Relaxed structures from a DFT study of these cases:
- Si on Ga's site with added H near the interface of SiO2 on the polar faces of GaN
- Si on Ga's site near the interface of SiO2 on the polar faces of GaN

They can include metastable forms and reference structures, such as a clean host or a free molecule. Learned potentials proposed many of the starting structures, and made any amorphous part.

A periodic cell (Ga78H7N75O73Si34, charge +2), relaxed in r2SCAN:
267
Lattice="11.4786 0 0 -0.4415 11.4701 0 0.483 -0.349 25.1699" pbc="T T T"
N 2.28 8.864 0.433
N 8.441 7.21 0.512
N 4.577 11.131 0.598
N 9.361 4.195 0.713
N 3.2 5.75 0.72
N 0.095 6.494 0.716
N 5.393 8.024 0.687
N 1.87 0.475 0.849
N 0.988 3.481 0.849
N 6.229 4.894 0.755
N 10.689 9.573 0.834
N 7.704 10.368 0.849
N 10.295 1.199 0.912
N 7.178 1.938 0.907
N 4.093 2.736 0.967
Ga 1.855 7.081 1.244
Ga 10.231 7.745 1.244
Ga 4.049 9.367 1.187
Ga 3.7 0.896 1.331
Ga 7.994 5.444 1.259
Ga 7.186 8.561 1.302
Ga 1.009 10.104 1.306
Ga 6.739 0.124 1.372
Ga 8.96 2.441 1.432
Ga 2.742 4.006 1.418
Ga 11.103 4.753 1.352
Ga 4.977 6.215 1.357
Ga 0.545 1.715 1.492
Ga 5.861 3.198 1.521
Ga 9.436 10.902 1.489
N 1.868 7.063 3.246
N 4.063 9.34 3.205
N 3.659 0.903 3.333
N 11.126 4.733 3.326
N 8.037 5.505 3.272
N 4.96 6.27 3.319
N 10.225 7.785 3.253
N 7.178 8.549 3.271
N 1 10.081 3.284
N 6.734 0.13 3.353
N 0.564 1.686 3.423
N 8.934 2.446 3.399
N 5.849 3.202 3.449
N 2.744 3.982 3.364
N 9.4 10.854 3.426
Ga 3.174 5.778 3.902
Ga 0.093 6.533 3.89
Ga 8.483 7.27 3.928
Ga 5.393 8.083 3.852
Ga 2.328 8.829 3.912
Ga 10.724 9.547 3.937
Ga 4.522 11.094 3.941
Ga 1.893 0.386 3.953
Ga 10.272 1.178 4.016
Ga 7.174 1.909 4.001
Ga 4.062 2.687 3.988
Ga 0.978 3.48 3.985
Ga 9.356 4.247 3.955
Ga 6.294 5.007 3.96
Ga 7.62 10.325 3.955
N 5.406 8.095 5.839
N 1.882 0.382 5.923
N 0.982 3.464 5.931
N 9.347 4.249 5.927
N 3.177 5.765 5.873
N 0.097 6.527 5.883
N 8.471 7.277 5.927
N 2.34 8.833 5.904
N 10.734 9.553 5.907
N 7.62 10.321 5.938
N 4.529 11.097 5.934
N 10.273 1.162 5.978
N 7.157 1.926 5.955
N 4.066 2.696 5.96
N 6.258 5.029 5.952
Ga 4.914 6.336 6.385
Ga 6.742 0.134 6.55
Ga 3.633 0.896 6.55
Ga 8.93 2.449 6.532
Ga 5.839 3.223 6.542
Ga 2.736 3.987 6.538
Ga 11.134 4.732 6.517
Ga 1.868 7.047 6.486
Ga 10.245 7.793 6.533
Ga 7.154 8.552 6.535
Ga 4.098 9.325 6.536
Ga 9.406 10.818 6.534
Ga 0.583 1.671 6.557
Ga 8.028 5.501 6.579
Ga 1 10.085 6.568
H 5.867 6.098 8.372
N 1.931 7.035 8.426
N 6.762 0.107 8.521
N 3.643 0.874 8.515
N 0.614 1.658 8.526
N 8.923 2.439 8.472
N 5.845 3.186 8.516
N 2.747 4.004 8.492
N 11.153 4.707 8.473
N 4.962 6.565 8.472
N 10.217 7.783 8.502
N 9.425 10.781 8.497
N 8.002 5.479 8.584
N 7.054 8.514 8.577
N 4.214 9.254 8.596
N 1.026 10.069 8.561
Ga 10.278 1.153 9.017
Ga 0.144 6.516 9.002
Ga 7.191 1.878 9.139
Ga 4.043 2.697 9.091
Ga 9.421 4.188 9.138
Ga 4.553 11.141 9.148
Ga 1.903 0.381 9.243
Ga 0.986 3.446 9.193
Ga 3.187 5.757 9.167
Ga 8.486 7.26 9.229
Si 5.448 8.137 9.185
Ga 2.325 8.769 9.157
Ga 10.744 9.525 9.22
Ga 7.673 10.337 9.174
Ga 6.521 4.647 9.481
N 10.239 1.173 10.893
N 0.231 6.514 10.865
N 4.002 2.738 10.972
N 5.481 8.058 10.99
N 7.13 1.949 11.089
N 9.362 4.197 11.078
N 3.245 5.754 11.068
N 2.371 8.781 11.101
N 7.747 10.36 11.11
N 4.542 11.144 11.125
N 0.911 3.421 11.219
N 8.504 7.256 11.188
N 1.93 0.392 11.293
N 6.246 4.907 11.342
N 10.79 9.471 11.26
Ga 4.112 9.344 11.465
Ga 11.12 4.835 11.623
Ga 6.813 0.15 11.723
Ga 0.434 1.558 11.734
Ga 8.936 2.398 11.684
Ga 10.361 7.584 11.697
Ga 9.549 10.903 11.695
Ga 3.737 1.027 11.778
Ga 5.712 3.051 11.834
Ga 2.729 3.982 11.8
Ga 8.065 5.45 11.843
Ga 1.899 6.979 11.792
Ga 4.908 6.253 11.916
Ga 7.282 8.619 11.858
Ga 1.089 10.027 11.943
O 10.619 6.054 13.049
O 10.987 0.332 13.181
O 4.879 2.006 13.242
H 2.79 3.971 13.32
H 1.71 6.874 13.297
O 8.933 1.953 13.435
O 6.65 -0.16 13.454
O 8.2 5.293 13.61
O 7.314 8.903 13.646
O 4.825 6.476 13.711
O 1.487 9.767 13.67
Si 9.835 0.903 14.264
Si 9.633 5.573 14.279
Si 7.064 10.332 14.405
O 8.526 11.057 14.691
Si 4.977 2.409 14.856
O 6.071 3.632 14.86
O 10.187 4.22 14.925
O 3.16 8.074 14.898
Si 2.4 9.501 14.964
O 3.57 10.642 14.961
Si 3.961 6.684 15.088
O 2.885 5.457 15.241
O 9.667 6.82 15.298
O 3.523 2.889 15.351
O 10.59 1.659 15.469
O 1.009 3.485 15.65
O 6.113 10.221 15.716
O 5.47 1.185 15.767
Si 10.923 3.188 15.931
Si 2.513 4.026 15.917
O 7.408 5.837 16.029
Si 4.752 11.066 16.003
Si 6.802 4.313 16.159
O 1.549 9.579 16.314
O 4.827 6.779 16.486
Si 8.547 6.947 16.456
O 8.211 8.526 16.639
O 7.928 3.287 16.682
O 10.514 9.881 16.85
O 5.635 4.443 17.28
O 10.371 3.358 17.456
O 2.613 4.172 17.492
Si 0.502 9.601 17.522
Si 9.037 9.655 17.489
O 4.237 10.789 17.502
O 8.117 10.974 17.665
Si 5.29 5.941 17.831
O 9.144 6.482 17.881
Si 8.839 3.202 18.037
O 0.53 8.171 18.303
O 0.917 10.803 18.542
O 6.621 6.435 18.659
O 8.598 1.818 18.81
Si 2.759 4.894 18.913
O 4.073 5.852 18.882
Si 4.889 -0.178 19.034
Si 8.021 0.319 18.981
O 9.389 9.201 19.009
O 6.431 0.285 19.129
O 8.366 4.363 19.071
Si 8.148 5.972 19.062
O 1.47 5.817 19.224
O 3.997 1.155 19.287
Si 0.993 7.315 19.604
O 2.941 3.668 19.927
O 4.048 10.046 20.017
Si 1.201 -0.119 20.069
O 1.64 1.428 20.27
Si 3.128 2.11 20.279
O 2.261 8.072 20.256
O 8.157 11.085 20.329
Si 9.438 10.108 20.363
O 8.597 6.617 20.463
O 10.707 11.099 20.502
O 11.23 7.148 20.655
Si 2.878 9.398 20.947
O 1.708 10.508 21.067
Si 9.767 7.37 21.297
O 9.464 8.954 21.482
O 3.941 2.208 21.674
O 5.343 0.053 22.316
O 3.241 8.953 22.48
Si 4.817 1.485 22.799
O 9.662 6.755 22.825
O 5.726 8.966 23.409
O 4.905 4.471 23.514
O 1.105 7.651 23.505
O 6.03 2.238 23.587
O 9.742 2.224 23.64
O 11.054 4.578 23.553
O 2.308 5.044 23.567
O 1.104 1.207 23.74
O 8.352 4.432 23.65
O 6.96 6.561 23.652
O 7.781 -0.24 23.811
O 4.262 6.915 23.8
O 8.308 8.632 23.844
Si 2.267 8.712 23.767
O 9.907 10.648 23.836
Ga 5.594 10.71 23.753
O 3.689 1.024 23.95
Ga 0.741 5.903 23.908
Si 8.519 7.043 23.931
O 1.603 10.203 23.881
Ga 6.591 4.006 23.955
Ga 10.839 0.895 24.093
Si 9.775 3.767 24.05
Si 3.76 5.388 24.083
Si 5.723 7.561 24.076
Si 2.293 0.284 24.249
Si 8.436 10.17 24.239
H 7.633 1.56 25.049
H 1.475 3.077 24.994
H 11.115 9.347 24.986
H 4.669 2.412 25.121

A periodic cell (Ga78H7N75O73Si34, charge +2), relaxed in r2SCAN:
267
Lattice="11.4786 0 0 -0.4415 11.4701 0 0.483 -0.349 25.1699" pbc="T T T"
N 2.297 8.859 0.439
N 8.457 7.206 0.515
N 4.589 11.13 0.608
N 9.378 4.191 0.709
N 3.216 5.743 0.727
N 0.114 6.49 0.716
N 5.407 8.017 0.707
N 1.884 0.474 0.846
N 1.005 3.479 0.849
N 6.246 4.888 0.755
N 10.704 9.571 0.828
N 10.31 1.197 0.905
N 7.193 1.935 0.902
N 7.719 10.365 0.856
N 4.105 2.735 0.968
Ga 10.252 7.742 1.243
Ga 4.059 9.367 1.18
Ga 3.709 0.897 1.335
Ga 8.012 5.437 1.259
Ga 1.873 7.074 1.252
Ga 7.209 8.558 1.298
Ga 1.023 10.104 1.301
Ga 6.754 0.124 1.373
Ga 8.976 2.439 1.429
Ga 2.755 4.004 1.43
Ga 11.119 4.749 1.352
Ga 4.991 6.198 1.357
Ga 0.559 1.713 1.489
Ga 5.875 3.192 1.52
Ga 9.456 10.902 1.486
N 10.247 7.783 3.248
N 4.078 9.335 3.235
N 3.671 0.901 3.333
N 11.144 4.73 3.321
N 8.056 5.501 3.266
N 4.981 6.262 3.337
N 1.893 7.054 3.255
N 7.191 8.546 3.296
N 1.015 10.08 3.279
N 6.748 0.129 3.351
N 0.58 1.685 3.419
N 8.948 2.443 3.392
N 5.863 3.198 3.444
N 2.762 3.986 3.373
N 9.416 10.853 3.421
Ga 5.406 8.065 3.755
Ga 3.197 5.773 3.941
Ga 0.113 6.525 3.895
Ga 8.515 7.257 3.926
Ga 2.325 8.822 3.915
Ga 10.739 9.548 3.939
Ga 4.54 11.106 3.945
Ga 1.905 0.386 3.958
Ga 10.288 1.179 4.018
Ga 7.191 1.91 4.004
Ga 4.077 2.687 3.996
Ga 0.993 3.478 3.991
Ga 9.377 4.242 3.957
Ga 6.322 4.994 3.974
Ga 7.638 10.337 3.958
N 1.892 0.38 5.923
N 7.176 1.911 5.949
N 0.992 3.46 5.93
N 9.37 4.244 5.916
N 6.312 4.989 5.939
N 3.216 5.755 5.906
N 0.13 6.517 5.88
N 8.524 7.264 5.908
N 2.322 8.828 5.898
N 10.742 9.556 5.904
N 7.642 10.336 5.935
N 4.543 11.11 5.931
N 10.288 1.167 5.973
N 4.075 2.698 5.957
N 5.426 8.044 6.006
Ga 8.942 2.452 6.54
Ga 11.146 4.726 6.534
Ga 1.893 7.031 6.512
Ga 10.295 7.787 6.541
Ga 4.005 9.404 6.549
Ga 9.432 10.834 6.549
Ga 6.759 0.138 6.577
Ga 3.635 0.912 6.562
Ga 0.593 1.674 6.571
Ga 5.859 3.195 6.559
Ga 2.734 3.977 6.562
Ga 8.064 5.495 6.602
Ga 4.957 6.16 6.565
Ga 7.316 8.575 6.557
Ga 0.991 10.094 6.586
H 5.419 8.109 7.031
N 1.924 7.038 8.437
N 6.767 0.14 8.53
N 3.656 0.87 8.515
N 0.616 1.658 8.531
N 8.923 2.446 8.469
N 5.839 3.252 8.508
N 2.737 4.015 8.504
N 11.144 4.707 8.479
N 10.237 7.797 8.496
N 9.425 10.785 8.501
N 8.033 5.501 8.562
N 5.03 6.415 8.585
N 7.059 8.512 8.576
N 4.235 9.209 8.588
N 1.039 10.075 8.567
Ga 10.271 1.165 9.027
Ga 0.143 6.51 9.014
Ga 7.168 1.962 9.145
Ga 4.055 2.715 9.08
Ga 9.381 4.207 9.143
Ga 0.979 3.453 9.205
Ga 3.199 5.778 9.197
Ga 8.505 7.26 9.221
Si 5.46 8.03 9.22
Ga 2.331 8.764 9.174
Ga 10.751 9.531 9.233
Ga 7.665 10.352 9.189
Ga 4.57 11.13 9.155
Ga 1.913 0.39 9.258
Ga 6.28 4.99 9.266
N 10.236 1.177 10.898
N 0.226 6.518 10.873
N 3.989 2.747 10.956
N 5.484 8.051 11.012
N 7.125 1.959 11.085
N 9.357 4.2 11.077
N 3.22 5.759 11.102
N 2.377 8.786 11.112
N 7.743 10.367 11.119
N 4.543 11.145 11.122
N 0.9 3.424 11.223
N 8.506 7.263 11.176
N 1.936 0.401 11.301
N 6.216 4.952 11.255
N 10.791 9.476 11.262
Ga 4.122 9.345 11.468
Ga 11.106 4.838 11.624
Ga 6.811 0.17 11.725
Ga 0.432 1.563 11.738
Ga 8.927 2.409 11.681
Ga 10.353 7.583 11.704
Ga 9.547 10.908 11.698
Ga 3.752 1.046 11.785
Ga 5.716 3.108 11.751
Ga 2.717 3.982 11.805
Ga 8.021 5.439 11.787
Ga 1.887 6.985 11.814
Ga 4.904 6.239 11.939
Ga 7.288 8.618 11.86
Ga 1.091 10.035 11.948
O 10.608 6.059 13.05
O 10.981 0.334 13.185
O 4.881 2.029 13.211
H 2.769 3.94 13.325
H 1.673 6.913 13.318
O 8.918 1.946 13.428
O 6.636 -0.169 13.45
O 8.17 5.311 13.567
O 7.318 8.903 13.649
O 4.812 6.487 13.73
O 1.465 9.766 13.678
Si 9.824 0.905 14.262
Si 9.595 5.577 14.255
Si 7.058 10.331 14.402
O 8.516 11.06 14.694
Si 4.963 2.417 14.827
O 6.052 3.643 14.856
O 10.145 4.223 14.911
O 3.139 8.077 14.92
Si 2.386 9.507 14.967
O 3.559 10.643 14.951
Si 3.946 6.689 15.102
O 3.507 2.889 15.335
O 2.872 5.461 15.253
O 9.636 6.819 15.284
O 10.575 1.668 15.466
O 0.984 3.505 15.636
O 5.456 1.192 15.741
O 6.104 10.225 15.713
Si 10.899 3.202 15.916
Si 2.497 4.023 15.909
O 7.388 5.833 16.027
Si 4.743 11.075 15.986
Si 6.78 4.31 16.158
O 1.54 9.603 16.321
Si 8.528 6.944 16.449
O 4.812 6.785 16.501
O 8.195 8.524 16.644
O 7.904 3.282 16.684
O 10.5 9.883 16.851
O 5.618 4.441 17.284
O 10.353 3.369 17.445
O 2.595 4.151 17.49
Si 0.488 9.606 17.522
Si 9.023 9.652 17.489
O 4.231 10.803 17.489
O 8.101 10.97 17.667
Si 5.274 5.938 17.837
O 9.126 6.479 17.875
Si 8.824 3.202 18.03
O 0.52 8.17 18.294
O 0.896 10.8 18.555
O 6.605 6.43 18.669
O 8.593 1.817 18.807
Si 2.741 4.883 18.906
O 4.054 5.841 18.885
Si 4.879 -0.172 19.021
Si 8.01 0.322 18.98
O 9.382 9.203 19.011
O 6.419 0.292 19.134
O 8.352 4.36 19.071
Si 8.135 5.968 19.058
O 1.453 5.81 19.215
O 3.98 1.155 19.281
Si 0.984 7.311 19.592
O 2.918 3.663 19.932
O 4.037 10.05 20.005
Si 1.19 -0.127 20.082
O 2.257 8.065 20.244
O 1.633 1.418 20.292
Si 3.118 2.107 20.28
O 8.146 11.088 20.329
Si 9.425 10.109 20.365
O 8.59 6.611 20.462
O 10.696 11.093 20.523
O 11.224 7.156 20.65
Si 2.874 9.39 20.934
O 1.7 10.494 21.074
Si 9.759 7.371 21.288
O 9.443 8.951 21.483
O 3.948 2.205 21.668
O 5.35 0.048 22.316
O 3.252 8.938 22.465
Si 4.827 1.485 22.791
O 9.665 6.755 22.82
O 5.725 8.966 23.437
O 4.919 4.467 23.519
O 11.065 4.581 23.549
O 1.119 7.649 23.511
O 6.046 2.234 23.576
O 9.757 2.223 23.634
O 2.322 5.038 23.573
O 1.117 1.198 23.734
O 8.365 4.431 23.652
O 6.968 6.558 23.663
O 7.791 -0.243 23.818
O 4.273 6.911 23.813
Si 2.286 8.707 23.758
O 9.917 10.643 23.837
Ga 5.604 10.715 23.755
O 3.704 1.029 23.95
Ga 0.756 5.901 23.907
Si 8.53 7.038 23.931
O 8.309 8.627 23.857
O 1.631 10.199 23.883
Si 9.79 3.766 24.047
Ga 6.606 3.997 23.951
Ga 10.852 0.891 24.085
Si 3.773 5.381 24.088
Si 5.734 7.556 24.089
Si 2.31 0.282 24.246
Si 8.447 10.166 24.242
H 7.648 1.556 25.044
H 1.499 3.077 24.994
H 11.13 9.344 24.981
H 4.671 2.411 25.122

A periodic cell (Ga78H7N75O73Si34, charge +2), relaxed in r2SCAN:
267
Lattice="11.4786 0 0 -0.4415 11.4701 0 0.483 -0.349 25.1699" pbc="T T T"
N 2.294 8.847 0.435
N 8.452 7.196 0.51
N 4.588 11.115 0.603
N 9.374 4.177 0.705
N 6.24 4.875 0.745
N 3.211 5.731 0.712
N 0.111 6.479 0.712
N 5.402 8.008 0.686
N 10.701 9.562 0.831
N 1.883 0.459 0.851
N 10.307 1.184 0.913
N 7.189 1.921 0.908
N 1.002 3.465 0.851
N 7.714 10.352 0.855
N 4.103 2.72 0.972
Ga 8.005 5.425 1.249
Ga 1.872 7.062 1.248
Ga 10.247 7.732 1.234
Ga 4.061 9.35 1.192
Ga 3.712 0.879 1.337
Ga 11.116 4.738 1.347
Ga 4.987 6.194 1.349
Ga 7.192 8.543 1.305
Ga 1.022 10.088 1.305
Ga 6.749 0.108 1.376
Ga 8.971 2.427 1.429
Ga 2.755 3.994 1.425
Ga 0.557 1.7 1.493
Ga 5.872 3.183 1.522
Ga 9.448 10.887 1.49
N 10.247 7.774 3.241
N 4.077 9.319 3.213
N 3.675 0.883 3.339
N 11.139 4.72 3.319
N 8.049 5.483 3.255
N 4.972 6.241 3.301
N 1.89 7.043 3.252
N 7.181 8.527 3.28
N 1.013 10.066 3.285
N 6.746 0.113 3.359
N 0.578 1.672 3.426
N 8.945 2.43 3.396
N 5.861 3.185 3.449
N 2.759 3.971 3.37
N 9.41 10.84 3.43
Ga 9.37 4.233 3.948
Ga 3.203 5.764 3.93
Ga 0.112 6.518 3.886
Ga 8.508 7.245 3.898
Ga 5.388 8.039 3.858
Ga 2.338 8.812 3.916
Ga 10.738 9.535 3.935
Ga 4.537 11.072 3.949
Ga 1.907 0.371 3.954
Ga 10.284 1.167 4.015
Ga 7.186 1.896 4.001
Ga 4.073 2.672 3.99
Ga 0.991 3.471 3.983
Ga 6.305 4.994 3.962
Ga 7.63 10.307 3.952
N 5.389 8.026 5.845
N 1.899 0.371 5.926
N 0.992 3.459 5.926
N 9.366 4.234 5.915
N 6.29 5.003 5.936
N 3.217 5.754 5.9
N 0.114 6.52 5.879
N 8.508 7.25 5.885
N 2.348 8.822 5.907
N 10.745 9.554 5.91
N 10.285 1.155 5.981
N 7.172 1.906 5.958
N 4.071 2.678 5.957
N 7.63 10.287 5.957
N 4.553 11.069 5.952
Ga 7.153 8.48 6.418
Ga 0.604 1.668 6.546
Ga 8.941 2.446 6.529
Ga 5.846 3.211 6.534
Ga 2.744 3.981 6.541
Ga 11.143 4.727 6.518
Ga 4.962 6.266 6.532
Ga 1.89 7.03 6.489
Ga 10.264 7.79 6.52
Ga 4.112 9.288 6.539
Ga 9.416 10.813 6.53
Ga 6.765 0.119 6.553
Ga 3.654 0.878 6.553
Ga 8.05 5.488 6.574
Ga 1.014 10.077 6.572
N 1.911 7.04 8.428
N 6.788 0.158 8.546
N 3.68 0.859 8.519
N 0.664 1.684 8.519
N 8.928 2.453 8.473
N 5.825 3.266 8.495
N 2.735 4.01 8.492
N 11.138 4.717 8.473
N 10.224 7.822 8.491
N 6.96 8.319 8.476
N 9.495 10.847 8.503
N 8.02 5.507 8.552
N 4.975 6.372 8.576
N 4.231 9.201 8.598
H 6.987 9.332 8.566
N 1.04 10.081 8.569
Ga 10.353 1.249 9.02
Ga 0.134 6.525 8.996
Ga 7.148 2.032 9.139
Ga 4.048 2.712 9.069
Ga 9.376 4.226 9.131
Ga 1.933 0.389 9.249
Ga 0.991 3.48 9.189
Ga 6.261 5 9.247
Ga 3.171 5.763 9.182
Ga 8.52 7.251 9.206
Si 5.358 7.959 9.186
Ga 2.324 8.765 9.158
Ga 10.767 9.539 9.243
Ga 4.579 11.114 9.165
Ga 7.861 10.857 9.387
N 10.24 1.185 10.899
N 3.984 2.754 10.949
N 0.213 6.534 10.859
N 5.473 8.046 10.986
N 7.121 1.98 11.086
N 9.351 4.216 11.069
N 3.206 5.763 11.096
N 2.373 8.791 11.103
N 4.547 11.148 11.137
N 0.896 3.441 11.214
N 6.207 4.965 11.244
N 8.497 7.287 11.159
N 7.761 10.434 11.197
N 1.936 0.41 11.3
N 10.794 9.488 11.278
Ga 4.119 9.342 11.457
Ga 11.1 4.855 11.612
Ga 0.447 1.589 11.732
Ga 8.929 2.43 11.682
Ga 10.347 7.594 11.704
Ga 6.773 0.223 11.79
Ga 3.746 1.057 11.783
Ga 5.703 3.132 11.751
Ga 2.712 3.992 11.802
Ga 8.009 5.455 11.775
Ga 1.876 6.992 11.805
Ga 7.264 8.627 11.831
Ga 9.598 10.927 11.778
Ga 4.89 6.243 11.933
Ga 1.107 10.04 11.947
O 10.597 6.075 13.041
O 11 0.373 13.212
O 4.88 2.036 13.208
H 2.763 3.931 13.321
H 1.654 6.925 13.309
O 8.907 1.946 13.423
O 6.621 -0.122 13.504
O 8.162 5.324 13.554
O 7.278 8.93 13.618
O 4.808 6.483 13.725
O 1.466 9.783 13.68
Si 9.586 5.589 14.248
Si 9.817 0.924 14.277
Si 7.05 10.343 14.411
O 8.525 11.055 14.674
Si 4.957 2.422 14.829
O 6.047 3.647 14.855
O 10.139 4.235 14.901
O 3.136 8.078 14.902
Si 2.389 9.51 14.966
O 3.568 10.641 14.952
Si 3.94 6.691 15.096
O 2.864 5.465 15.247
O 3.497 2.895 15.327
O 9.628 6.831 15.276
O 10.55 1.687 15.485
O 0.975 3.514 15.638
O 5.444 1.199 15.749
O 6.11 10.231 15.73
Si 10.889 3.224 15.923
Si 2.49 4.029 15.91
O 7.385 5.839 16.016
Si 4.742 11.079 15.995
Si 6.776 4.318 16.156
O 1.545 9.599 16.32
Si 8.523 6.951 16.447
O 4.804 6.79 16.494
O 8.195 8.532 16.638
O 7.9 3.29 16.679
O 10.506 9.878 16.845
O 5.614 4.45 17.28
O 10.343 3.399 17.448
O 2.597 4.157 17.488
Si 0.493 9.602 17.523
Si 9.03 9.656 17.487
O 4.224 10.803 17.494
O 8.117 10.981 17.659
Si 5.268 5.947 17.834
O 9.12 6.481 17.869
Si 8.814 3.214 18.032
O 0.524 8.166 18.291
O 0.9 10.798 18.551
O 6.6 6.445 18.657
O 8.59 1.825 18.801
Si 2.742 4.883 18.909
O 4.051 5.847 18.882
Si 4.882 -0.177 19.028
Si 8.017 0.325 18.975
O 9.385 9.205 19.008
O 6.425 0.284 19.121
O 8.334 4.369 19.07
Si 8.127 5.979 19.057
O 1.453 5.808 19.218
O 3.991 1.154 19.288
Si 0.984 7.31 19.595
O 2.928 3.662 19.928
O 4.042 10.043 20.007
Si 1.195 -0.126 20.08
O 2.255 8.066 20.245
O 1.636 1.42 20.281
Si 3.123 2.105 20.284
O 8.152 11.092 20.323
Si 9.43 10.11 20.364
O 8.585 6.622 20.456
O 10.701 11.094 20.518
O 11.219 7.153 20.645
Si 2.876 9.389 20.94
O 1.707 10.498 21.071
Si 9.757 7.371 21.291
O 9.447 8.953 21.48
O 3.943 2.199 21.675
O 5.349 0.041 22.314
O 3.248 8.937 22.468
Si 4.823 1.474 22.798
O 9.661 6.748 22.815
O 5.728 8.954 23.41
O 4.919 4.463 23.503
O 11.061 4.571 23.546
O 1.118 7.637 23.504
O 6.039 2.225 23.584
O 9.758 2.21 23.632
O 8.363 4.416 23.644
O 2.32 5.026 23.557
O 1.115 1.188 23.742
O 6.966 6.548 23.651
O 7.788 -0.253 23.816
O 4.267 6.903 23.799
O 8.31 8.619 23.848
Si 2.283 8.695 23.764
O 9.914 10.633 23.84
Ga 5.601 10.698 23.753
Ga 0.756 5.888 23.905
Si 8.524 7.031 23.929
O 1.622 10.187 23.884
O 3.7 1.013 23.952
Si 9.787 3.753 24.043
Ga 6.601 3.99 23.95
Ga 10.85 0.879 24.093
Si 3.77 5.372 24.076
Si 5.73 7.548 24.075
Si 8.443 10.156 24.244
Si 2.306 0.268 24.252
H 1.494 3.06 24.996
H 11.128 9.341 24.984
H 7.641 1.542 25.05
H 4.675 2.393 25.125
